Crystal	Symmetry	Case	Functional	Remark	Result
orthorhombic Fe3Co3Ni2	No. 47	-	r2SCAN	-	electronic DOS in a window of about ±0.2 eV centered on the Fermi energy 0.699 states/eV per atom; spin polarisation near the Fermi level -63.91 %; largest single-site spin moment (m_max) 2.876 μB
trigonal HfSi3C2Ge2	No. 156	at 3 GPa	PBEsol	-	electronic DOS in a window of about ±0.2 eV centered on the Fermi energy 0.346 states/eV per atom
cubic YAuCu4	No. 216	+4.5% (001) biaxial strain, out-of-plane dimension fixed	PBEsol	-	electronic DOS in a window of about ±0.2 eV centered on the Fermi energy 0.579 states/eV per atom
cubic Y4PSe3	No. 221	at the lattice parameters of Y4PS3	r2SCAN	doubtful	electronic DOS in a window of about ±0.2 eV centered on the Fermi energy 0.343 states/eV per atom
monoclinic PtCoGeSi	No. 11	-	LDA	-	electronic DOS in a window of about ±0.2 eV centered on the Fermi energy 0.236 states/eV per atom
trigonal TaSi3C4	No. 156	-	PBE	-	electronic DOS in a window of about ±0.2 eV centered on the Fermi energy 0.349 states/eV per atom
delta1-molybdenum mononitride	-	ε_[1-100] = -2%, uniaxial	AM05	-	electronic DOS in a window of about ±0.2 eV centered on the Fermi energy 0.527 states/eV per atom; mean Fermi velocity ⟨v_F⟩ 6.498 10⁵ m/s
orthorhombic Fe2Co	No. 69	-	r2SCAN	-	electronic DOS in a window of about ±0.2 eV centered on the Fermi energy 0.429 states/eV per atom; mean Fermi velocity ⟨v_F⟩ 5.336 10⁵ m/s; spin polarisation near the Fermi level -40.82 %; largest single-site spin moment (m_max) 2.680 μB
orthorhombic PdAuSn8	No. 21	-	PBEsol	doubtful	electronic DOS in a window of about ±0.2 eV centered on the Fermi energy 0.442 states/eV per atom
trigonal VPtSSe3	No. 156	(0001) biaxial strain, ε = +1.6%	revTPSS	-	electronic DOS in a window of about ±0.2 eV centered on the Fermi energy 0.415 states/eV per atom; spin polarisation near the Fermi level 76.77 %; largest single-site spin moment (m_max) 1.430 μB
trigonal YbSiCO	No. 156	at the lattice parameters of EuSiCO	PBEsol	-	electronic DOS in a window of about ±0.2 eV centered on the Fermi energy 0.737 states/eV per atom
monoclinic ordered Hf0.5Ti0.5WSi2	No. 6	-	PBE	-	electronic DOS in a window of about ±0.2 eV centered on the Fermi energy 0.344 states/eV per atom
orthorhombic TiW2	No. 65	(001) biaxial strain, ε = +0.75%	PBE	-	electronic DOS in a window of about ±0.2 eV centered on the Fermi energy 1.001 states/eV per atom; strain energy 1.681 meV/atom; average in-plane stress (σ_xx + σ_yy)/2 (tensile > 0) 2.321 GPa
tetragonal TiCo2Nb	No. 123	-	PBEsol	not the ground state	electronic DOS in a window of about ±0.2 eV centered on the Fermi energy 1.280 states/eV per atom; mean Fermi velocity ⟨v_F⟩ 2.677 10⁵ m/s; spin polarisation near the Fermi level 17.21 %; largest single-site spin moment (m_max) 1.003 μB
Ti3MoCN	Imm2	-1.5% uniaxial strain along [010]	PBEsol	-	electronic DOS in a window of about ±0.2 eV centered on the Fermi energy 0.522 states/eV per atom; strain energy 3.282 meV/atom; uniaxial normal stress (compression negative) -5.135 GPa
TiMo4	R-3m	at 2 GPa	PBEsol	-	electronic DOS in a window of about ±0.2 eV centered on the Fermi energy 0.896 states/eV per atom
tetragonal MgLuIn3Al3	No. 115	-	PBE	-	electronic DOS in a window of about ±0.2 eV centered on the Fermi energy 0.421 states/eV per atom
HfNb2VC4	R3m	-	rev-vdW-DF2	-	electronic DOS in a window of about ±0.2 eV centered on the Fermi energy 0.414 states/eV per atom
monoclinic ZrPt3Si3Ge	No. 6	at 4 GPa	LDA	-	electronic DOS in a window of about ±0.2 eV centered on the Fermi energy 0.422 states/eV per atom
1T-platinum ditelluride	-	-	rev-vdW-DF2	-	electronic DOS in a window of about ±0.2 eV centered on the Fermi energy 0.422 states/eV per atom
cubic PtNiSi	No. 216	at 2.5 GPa	PBEsol	-	electronic DOS in a window of about ±0.2 eV centered on the Fermi energy 0.587 states/eV per atom; mean Fermi velocity ⟨v_F⟩ 6.844 10⁵ m/s
cubic InSrH3	No. 221	at the lattice parameters of LiSrH3	PBEsol	-	electronic DOS in a window of about ±0.2 eV centered on the Fermi energy 0.441 states/eV per atom
V2MoReS8	-	2D sheet, uniaxial ΔL/L_0 = +3% along the in-plane direction orthogonal to a shortest lattice vector	PBEsol	-	electronic DOS in a window of about ±0.2 eV centered on the Fermi energy 0.330 states/eV per atom
cubic TiPtAl2	No. 225	at 4.5 GPa	r2SCAN	-	electronic DOS in a window of about ±0.2 eV centered on the Fermi energy 0.439 states/eV per atom; mean Fermi velocity ⟨v_F⟩ 4.297 10⁵ m/s; spin polarisation near the Fermi level 82.26 %; largest single-site spin moment (m_max) 1.501 μB